Calculated properties

VSbF5 (C2/c, No. 15) | r²SCAN+U shifted to the HSE06 gap | calculated onset–gap separation (E_onset − E_gap): 0.05 eV | direct absorption onset at α = 10 μm⁻¹: 5.94 eV | direct-transition absorption coefficient α(589 nm): 0.00 per μm | theoretical maximum power conversion efficiency of a 0.5 μm thick solar cell from direct absorption: 15.5 %
InFeBi2O6 (R3, No. 146) | r²SCAN+U | linear pressure coefficient of E_g: -5.0 meV/GPa | calculated hydrostatic deformation potential of the gap (dE_g/dlnV): 0.47 eV | calculated V(∂E_g^dir/∂V): 0.65 eV | log-log slope of magnetic moment versus volume: 0.03 | bulk modulus: 94.3 GPa
C6H10O3N2·H2O (P1, No. 1) | r²SCAN+rVV10 | hole mass 2° off [110]: 1.5 m0 | hole mass 10° off [101]: 21 m0 | hole mass 22° off [1−1−1]: 28 m0
SnTiZrC (P6_3mc, No. 186) | DFT (r2SCAN) | real part of the dielectric function at 633 nm: 5.3 | imaginary permittivity ε″ at 633 nm: 18
CrNaK2O4 (I-4, No. 82) | r²SCAN+U | convex hull distance ΔE_hull: 25 meV/atom | mass density: 2.76 g/cm3
Ni2VTi3 (Pmma, No. 51) | DFT (r2SCAN) | average Bader volume of Ti: 11.1 Å³ | average Bader volume of V: 16.8 Å³ | average Bader volume of Ni: 17.1 Å³
CuZr3 (P4/mmm, No. 123) | DFT (r2SCAN) | mean Bader effective charge Q_B of Zr: 0.42 e | mean Bader effective charge Q_B of Cu: -1.26 e
Sn2USe4 (Pbam, No. 55) | r²SCAN+rVV10 | V_zz(Sn): -6.87 ×10²¹ V/m² | electric field gradient asymmetry η at the tin nucleus: 0.00
IrCo (Pmmn, No. 59) | DFT (r2SCAN) | magnetic moment: 1.12 Bohr magnetons per atom
InGdCl6 (C2, No. 5) | r²SCAN+rVV10 | mean Bader effective charge Q_B of Gd: 2.11 e | mean Bader effective charge Q_B of In: 1.74 e | mean Bader effective charge Q_B of Cl: -0.64 e
CuLi6B4O10 (P-1, No. 2) | r²SCAN+U | Cu local moment: 0.71 Bohr magnetons
HoPt2In (P63/mmc) | DFT (r2SCAN) | imaginary part of the interband dielectric function at 0.5 eV: 92 | imaginary part of the interband dielectric function at 0.75 eV: 49 | imaginary part of the interband dielectric function at 1 eV: 29 | imaginary part of the interband dielectric function at 1.25 eV: 20 | imaginary part of the interband dielectric function at 1.5 eV: 17 | imaginary part of the interband dielectric function at 2 eV: 13